crystal, space group, case, method, remark, highest zone-center phonon [cm⁻¹]
Sc2S, P-3m1, +1.2% uniaxial strain along [1-100], HSE06, without LO-TO splitting, 336